DFT results

At the DFT (PBEsol) level, monoclinic Cs2InCuO2 (C2/m, monoclinic) shows an average In-site bond length (2 nearest neighbors) of 2.326 angstrom.